Calculated properties

We ran DFT (r2SCAN) on V<sub>12</sub>Fe<sub>3</sub>Co (Pmmm) and found that its computed bandgap is 0.00 eV.
We ran r²SCAN + spin-orbit coupling on CaRh<sub>3</sub>C (Pm-3m) and found that its orbital contribution to the Rh magnetic moment with spins oriented along the a axis is 0.006 Bohr magnetons.